- YMgIn [P63/mmc]: r2SCAN average interband ε₂ between 800 and 2500 nm 31
- Zr3RhIrIn3 [P-6]: r2SCAN average interband ε₂ between 800 and 2500 nm 41
- Ta6Mn5Ru [Immm]: r2SCAN average interband ε₂ between 800 and 2500 nm 13
- Nb2BAs [P63/mmc]: r2SCAN average interband ε₂ between 800 and 2500 nm 37